Calculated properties

GFN1-xTB (tight binding) gives Sb substituting for Ge in CGeSi6 (P3m1) (1 in 4) an average DOS within approximately ±0.4 eV of the Fermi level of 0.146 states/eV per atom. PBE predicts that the neutral v_{Rh} defect in CuRh₂Se₄ (I4₁/amd, tetragonal) (28-atom supercell) has an average DOS within approximately ±0.4 eV of the Fermi level of 0.521 states/eV per atom. vdW-DF2 gives the neutral Pd_{Pt} defect (site 2 of 2) in PtPd₂NiSi₄ (Pm, monoclinic) (32-atom supercell) an average DOS within approximately ±0.4 eV of the Fermi level of 0.278 states/eV per atom. LDA predicts that the Pt_{Ni} defect in C15 HfNi₂ (sublattice concentration 1/16) has an average DOS within approximately ±0.4 eV of the Fermi level of 0.777 states/eV per atom. r2SCAN predicts that the neutral v_{Si} defect (site 4 of 5) in Pt₇PdGeSi₇ (Pm, monoclinic) (32-atom supercell) has an average DOS within approximately ±0.4 eV of the Fermi level of 0.224 states/eV per atom. PBEsol predicts that the neutral Zrᵢ defect in Zr₂InC MAX phase (32-atom supercell) has an average DOS within approximately ±0.4 eV of the Fermi level of 0.425 states/eV per atom. PBE predicts that ZrTaC₂ (R3̄m, rhombohedral) has an average DOS within approximately ±0.4 eV of the Fermi level of 0.275 states/eV per atom. r2SCAN+rVV10 predicts that Y₃Pd₄ (R3̄, rhombohedral) has an average DOS within approximately ±0.4 eV of the Fermi level of 0.486 states/eV per atom. LAK gives a neutral Y vacancy in YB6 (Pm-3m) (28-atom cell) an average DOS within approximately ±0.4 eV of the Fermi level of 0.055 states/eV per atom. PBE predicts that the neutral Hᵢ defect in Ti₂CSn MAX phase (32-atom supercell) has an average DOS within approximately ±0.4 eV of the Fermi level of 0.472 states/eV per atom. PBEsol predicts that ScVSi₂S₂ (P4mm, tetragonal) has an average DOS within approximately ±0.4 eV of the Fermi level of 0.442 states/eV per atom. PBEsol predicts that the neutral Cu_{Zr} defect in Zr₃Cu₂Zn (Fd3̄m, cubic) (24-atom supercell) has an average DOS within approximately ±0.4 eV of the Fermi level of 0.970 states/eV per atom. PBE gives the neutral v_{Sb} defect in PdPtSbBi (P3m1, trigonal) (36-atom supercell) an average DOS within approximately ±0.4 eV of the Fermi level of 0.515 states/eV per atom. PBE predicts that the neutral v_{Ni} defect in nickel(II) sulfide (P3̄m1, trigonal) (36-atom supercell) has an average DOS within approximately ±0.4 eV of the Fermi level of 0.750 states/eV per atom. PBE predicts that rock-salt ZrN (Fm-3m) has an average DOS within approximately ±0.4 eV of the Fermi level of 0.318 states/eV per atom. r2SCAN gives Bi substituting for Ta in TiTaNb2N4 (P3m1) (1 in 4) an average DOS within approximately ±0.4 eV of the Fermi level of 0.306 states/eV per atom.